First-principles data

optB88-vdW//r2SCAN+rVV10 predicts that dicarbonyl(methylcyclopentadienyl)(nitrosyl)molybdenum adsorbed on a full inhibitor layer of (dimethylamino)trimethylsilane (bound by SiMe3(NMe2) + H* → SiC3H9* + C2H7N; 2.8 per nm²), less one molecule per cell, on amorphous SiO₂ with 4.1×10¹⁴ OH/cm² (1.45 nm² cell) (remark: not checked against measurements; one patch of a glass that a learned potential made; the slab has a lower form) has an adsorption energy of the intact molecule, negative when bound of -0.95 eV.
r2SCAN+rVV10 gives (2,4-dimethylpentadienyl)(ethylcyclopentadienyl)ruthenium adsorbed on a full inhibitor layer of butanethiol (bound by BuSH → C4H9S* + ½ H2; 6.1 per nm²), less one molecule per cell, on pristine Cu(111) (1.48 nm² cell) (remark: not checked against measurements) an adsorption energy of the intact molecule, negative when bound of -0.64 eV.
optB88-vdW//r2SCAN+rVV10 gives MoCl5 adsorbed on a full inhibitor layer of aniline (bound by aniline + OH* → C6H6N* + H2O; 3.3 per nm²) on hydroxylated hexagonal La₂O₃(0001) (10.0 OH/nm²) (1.20 nm² cell) (remark: not checked against measurements; the adsorbed precursor is ionized, so this holds only at about one per cell; the slab has a lower form; the surface has many forms, and lower ones may exist) an adsorption energy of the intact molecule, negative when bound of -1.09 eV.
HSE06-D3(BJ)//r2SCAN+rVV10 gives tetrakis(dimethylamido)hafnium adsorbed on a full inhibitor layer of 1,2-ethanedithiol (bound by ethanedithiol + NH2* → C2H5S2* + NH3; 3.4 per nm²), less one molecule per cell, on a-Si₃N₄ surface bearing 4.3 NH₂ groups and 4.3 NH groups per nm² (1.16 nm² cell) (remark: not checked against measurements; one patch of a glass that a learned potential made; the reference layer relaxed to a lower form; the slab has a lower form) an adsorption energy of the intact molecule, negative when bound of -1.03 eV.
optB88-vdW//r2SCAN+rVV10 gives H2 adsorbed on a-TiO₂ (4.1 OH/nm²) bearing O-MoO₂Br* from O-H* + MoO₂Br₂ → O-MoO₂Br* + HBr (1.46 nm² cell) (remark: not checked against measurements; one patch of a glass that a learned potential made; the precursor's own reaction is doubtful) an adsorption energy of the intact molecule, negative when bound of -0.12 eV.
r2SCAN+rVV10 predicts that MoO2Cl2 adsorbed on a full inhibitor layer of aniline (bound by aniline → C6H6N* + H*; 2.7 per nm²), less one molecule per cell, on NiSi(010) (bare, space group Pnma, shortest axis b) (1.13 nm² cell) (remark: not checked against measurements; the slab has a lower form) has an adsorption energy of the intact molecule, negative when bound of -2.96 eV.
r2SCAN+rVV10 gives (cyclopentadienyl)tris(dimethylamido)hafnium adsorbed on OH-terminated 4H-SiC(0001) (one OH per surface Si atom) (0.98 nm² cell) (remark: not checked against measurements; on the hexagonally stacked one of this polytype's two terraces) an adsorption energy of the intact molecule, negative when bound of -0.78 eV.
rev-vdW-DF2//r2SCAN+rVV10 predicts that HfCl4 adsorbed on a full inhibitor layer of (dimethylamino)trimethylsilane (bound by SiMe3(NMe2) → SiC5H14N* + ½ H2; 1.9 per nm²), less one molecule per cell, on pristine Ir(111) (1.59 nm² cell) (remark: not checked against measurements) has an adsorption energy of the intact molecule, negative when bound of -2.10 eV.
RPBE//r2SCAN+rVV10 predicts that tricarbonyl(trimethylenemethane)ruthenium adsorbed on TiC(100) (clean surface) (1.21 nm² cell) (remark: not checked against measurements; a lower, reacted state exists) has an adsorption energy of the intact molecule, negative when bound of 0.65 eV.
r2SCAN+rVV10 predicts that H2 adsorbed on amorphous Ta₂O₅ with 4.7 OH/nm² after O-H* + Ru(dmpd)2 → O-Ru(dmpd)* + Hdmpd (1.27 nm² cell) (remark: not checked against measurements; one patch of a glass that a learned potential made; the precursor's own reaction is doubtful; the reference surface relaxed to a lower form; the slab has a lower form) has an adsorption energy of the intact molecule, negative when bound of -0.44 eV.
r2SCAN+rVV10 predicts that bis(ethylcyclopentadienyl)ruthenium adsorbed on bare (001) surface of tetragonal β-Mo₂N-type W₂N (1.46 nm² cell) (remark: not checked against measurements; crowded by its periodic images; the adsorbed molecule has a nearly broken bond; the slab has a lower form) has an adsorption energy of the intact molecule, negative when bound of -4.42 eV.
optB88-vdW//r2SCAN+rVV10 gives tricarbonyl(cycloheptatriene)molybdenum adsorbed on a full inhibitor layer of ethanol (bound by EtOH → C2H5O* + ½ H2; 6.7 per nm²) on TiN(100) (clean surface) (1.78 nm² cell) (remark: not checked against measurements; its electronic state is in doubt) an adsorption energy of the intact molecule, negative when bound of -0.62 eV.
optB88-vdW//r2SCAN+rVV10 predicts that H2 adsorbed on a-HfO₂ (6.7 OH/nm²) bearing O-Ru(EtCp)* formed by O-H* + Ru(EtCp)(NC4H4) → O-Ru(EtCp)* + C4H4NH (1.19 nm² cell) (remark: not checked against measurements; one patch of a glass that a learned potential made) has an adsorption energy of the intact molecule, negative when bound of -0.15 eV.
rev-vdW-DF2//r2SCAN+rVV10 gives HfCl4 adsorbed on a full inhibitor layer of butyltrihydroxysilane (bound by Si(nBu)(OH)3 → SiC4H11O3* + ½ H2; 5.1 per nm²) on bare Ru(0001) (1.57 nm² cell) (remark: not checked against measurements) an adsorption energy of the intact molecule, negative when bound of -0.32 eV.
rev-vdW-DF2//r2SCAN+rVV10 gives tricarbonyl(trimethylenemethane)ruthenium adsorbed on a full inhibitor layer of acetic acid (bound by AcOH → C2H3O2* + ½ H2; 7.2 per nm²) on pristine Pt(111) (1.67 nm² cell) (remark: not checked against measurements) an adsorption energy of the intact molecule, negative when bound of -0.28 eV.
rev-vdW-DF2//r2SCAN+rVV10 predicts that bis(cyclopentadienyl)ruthenium adsorbed on amorphous Si₂N₂O surface terminated with 1.7 NH₂, 3.4 OH and 3.4 NH groups per nm² (1.18 nm² cell) (remark: not checked against measurements; one patch of a glass that a learned potential made; the slab has a lower form) has an adsorption energy of the intact molecule, negative when bound of -0.68 eV.